First-principles data

We ran HISS on Os on Ga's site in InGaZnO4 in P2/m (with its cations ordered, net spin 2 μB at charge +3 and 1 μB at charge +2) (remark: the carrier changes its orbital on the way; such barriers missed their lab check, and real ones can be far lower) and found that its Eb (Marcus), electron capture, q = +3 is 0.63 eV, its classical thermal barrier for hole capture from the 1D configuration-coordinate model, starting charge state +2 is 0.04 eV and its hole capture barrier from Marcus theory (initial charge state +2) is 0.03 eV.

We ran rev-vdW-DF2//r2SCAN+rVV10 on the reaction IMe → C5H8N2* (in which its C bonds to the surface's N; IMe = 1,3-dimethylimidazol-2-ylidene) on pristine (100) surface of TiN (supercell area of 1.16 nm²) (remark: r2SCAN+rVV10 missed its lab check on barriers) and found that its Ea from the adsorbed state is 0.85 eV and its ETS relative to the separated reactants is -0.56 eV.

We ran HSE06 band edges on the r2SCAN+rVV10 line-up on a wurtzite Al₀.₇₅Y₀.₂₅N(0001) capacitor with short-circuited Cu(111) electrodes (film: 8 cation layers, single domain, alloy ordering: zigzag minority-cation chains, electrodes: FCC Cu strained to film, interfaces: abrupt) (remark: this method missed its lab check) and found that its electron Schottky barrier height with polarization pointing away from the interface is 1.62 eV, its electron SBH at the interface on the head side of the polarization vector is 1.73 eV, its depth of the valence-band maximum below the electrode Fermi level (P away from the interface) is 2.42 eV and its hole SBH at the interface on the head side of the polarization vector is 2.31 eV.

When gaseous VO(NH2)3⁻ (doublet, anion of: triamidooxovanadium) is calculated with ωB97X-D3(BJ), the vanadium–oxygen distance is 1.608 Å, the shortest central atom–ligand distance d(V–N) is 1.932 Å, the longest V(center)–N(ligand) distance is 1.952 Å, the smallest angle between two V–N bonds at the same V atom is 95 deg, the maximum N-V-N angle is 114 deg and the smallest ∠(N–V–O) is 112 deg.

When the reaction Mo((CH3)3CN)2(N(CH3)2)2(g) + 3 CH3CH(CH3)OH(g) → Mo(s) + 3 CH3C(CH3)O(g) + 4 CH3NCH2(g) + 4 CH4(g) is calculated with optB88-vdW//rev-vdW-DF2 (remark: this method missed its lab check, putting depositions too far uphill), the ΔE_rxn (electronic) is 4.14 eV, the Gibbs free energy of reaction at 200 °C and 1 bar partial pressure of each gas is -1.92 eV, the Gibbs free energy of reaction at 300 °C and 1 bar partial pressure of each gas is -3.03 eV and the Gibbs free energy of reaction at 400 °C and 1 bar partial pressure of each gas is -4.12 eV.

When manganese at the coincidence interface joining the (111) face of copper to the tantalum-terminated (0001) face of trigonal Ta₂N (areal solute density 1/0.72 nm⁻², commensurate 13:9 surface cells, θ = 13.9°, ε(Ta₂N) = -1.2%, -1.2%) is calculated with RPBE (remark: not checked against measurements; an idealized interface, with no sites tried inside the Ta2N), the segregation energy at the most stable site, relative to a substitutional site in bulk Cu (negative = favorable segregation) is -0.10 eV.

When zinc monoxide (ZnO) in P6₃mc (wurtzite phase, under pure shear stress on the (101̄1) plane in the [1̄21̄0] direction) is calculated with RPBE, the true shear stress at a shear strain of 21% is 7.35 GPa, the true shear stress at a shear strain of 24.5% is 8.14 GPa, the true shear stress at a shear strain of 28% is 8.56 GPa and the true shear stress at a shear strain of 31.5% is 8.31 GPa.

When the Ga_C defect in diamond (carbon) (total magnetic moment 2 μB for q = +1 and 1 μB for q = 0) is calculated with DD-r2SCAN (remark: such barriers missed their lab check, and real ones can be far lower), the hole capture barrier from Marcus theory (initial charge state 0) is 0.00 eV.